Calculated properties

formula, symmetry, case, theory, remark, result
CoNiCu3(11-20) surface, No. 160, 3.7 Å thin film, HSE, -, electronic density of states near the Fermi level (within about 0.2 eV) 0.247 states/eV per atom; degree of spin polarisation around EF -0.54 %; largest local spin magnetic moment μ_spin 2.266 μB
KLa2TaO6, No. 12, "O-site Cl (site 1 of 4), substitution level 1/24", HSE, -, substitutional energy 4.18 eV
CsPSSe2, Immm, "(110) surface, 22.7 Å film", SCAN+rVV10, -, calculated minimum direct band gap 1.780 eV
CdHg2ZnS4, No. 121, "Zn-site Cu, substitution level 1/4", HSE, doubtful: it includes the strain energy of another functional's geometry, substitutional energy 2.23 eV
V4InC2Sb, No. 187, "In-site Hg, substitution level 1/4", GGA-PBEsol, -, electronic density of states near the Fermi level (within about 0.4 eV) 0.786 states/eV per atom
Ba2SrCaTe4, No. 10, "Te-site As (next to 3 Ba, 2 Ca and 1 Sr), As doping level: 6.25%", r²SCAN+rVV10, -, total spin moment per cell 1 μB; largest local spin magnetic moment μ_spin 0.600 μB
AuInBi, No. 156, "In-site Ga (site 1 of 3), substitution level 1/12", optB88-vdW, -, electronic density of states near the Fermi level (within about 0.4 eV) 0.410 states/eV per atom
Ca5NbN4F2, Amm2, "neutral F vacancy, 36-atom cell", r²SCAN+SOC, -, electronic density of states near the Fermi level (within about 0.4 eV) 0.099 states/eV per atom
SrMg2Cu2Sn2, No. 166, "Mg-site In, substitution level 1/8", HSE, -, substitutional energy 0.77 eV
TaSn2PtSe8, P3m1, "S substituting for Se (site 5 of 8), 1 in 32", r²SCAN+rVV10, -, electronic density of states near the Fermi level (within about 0.4 eV) 0.191 states/eV per atom
NbNiSn, No. 216, -, r²SCAN+rVV10, -, E_form -0.21 eV per atom
NbW2Mo, -, "slab model of the (010) surface, with a thickness of about 9 Å, orientation given in the ordered crystal's own axes", rev-vdW-DF2, -, electronic density of states near the Fermi level (within about 0.2 eV) 0.696 states/eV per atom
In4Sb4Se3S, Cm, -, rev-vdW-DF2, -, orientationally averaged effective hole mass (harmonic average) 0.548 m0; mixing energy relative to InSbSe and InSbS in the Pm structure -0.762 meV/atom
SrGeF6(11-20) surface, No. 166, 7.1 Å thin film, HSE, -, EA 2.70 eV
SrZn2InGa, No. 44, -, GGA-PBEsol, -, softest optical mode frequency at q = 0 (negative if unstable) 73.57 cm^-1
NbIr, P4/mmm, "Cd substituting for Ir, 1 in 16", r²SCAN, -, electronic density of states near the Fermi level (within about 0.4 eV) 0.715 states/eV per atom